First-principles data

[transition-state theory on optB88-vdW//r2SCAN+rVV10] methylated amorphous SiO2 (a model of SiOCH), with 2.8 Si-CH3 and 1.4 OH per nm², reaction O-H* + Ge2H6 → O-GeH2(GeH3)* + H2, 1.45 nm² cell, gas at 10 Pa (remark: not checked against measurements; one patch of a glass that a learned potential made; the slab may have a lower form): log10(k_des/s⁻¹) of the gaseous product at 250 °C = 12.8
[transition-state theory on ωB97M-V//r2SCAN+rVV10] Si0.5Ge0.5(100)-(2×1), with one H on each dimer atom, reaction Si-H* + BuSH → Si-SBu* + H2 (BuSH = butanethiol), 1.22 nm² cell, gas at 10 Pa (remark: not checked against measurements; one random arrangement of the alloy): log10(k_des/s⁻¹) of the gaseous product at 250 °C = 12.3
[transition-state theory on r2SCAN+rVV10] amorphous Al2O3 with 7.2 OH/nm², reaction O-H* + MoO2Cl2 → O-MoO2Cl* + HCl at a full inhibitor layer of benzotriazole (bound by benzotriazole + OH* → C6H4N3* + H2O; 3.6 per nm²), at a gas pressure of 10 Pa, in a 1.11 nm² simulation cell (remark: not checked against measurements; one patch of a glass that a learned potential made; the slab has a lower form; with estimated vibrations): log10(k_des/s⁻¹) of the gaseous product at 400 °C = 12.2, log10 of the reaction probability at 400 °C = -12.5
[transition-state theory on HSE06-D3(BJ)//r2SCAN+rVV10] H-terminated Si(110) (one H per top-layer Si atom), reaction Si-H* + SiMe3(NMe2) → Si-SiMe3* + HNMe2 (SiMe3(NMe2) = (dimethylamino)trimethylsilane), at a gas pressure of 10 Pa, in a 1.25 nm² simulation cell (remark: not checked against measurements): log10(k_des/s⁻¹) of the gaseous product at 250 °C = 13.0